Calculated properties

Task: estimate the SG4 result for ScZnMgAs2 [P3m1, #156] (remark: doubtful: it includes the strain energy of another functional's geometry).
Answer: energy of mixing from Mg2ScAs2 and Zn2ScAs2 in the P-3m1 structure -3.647 meV/atom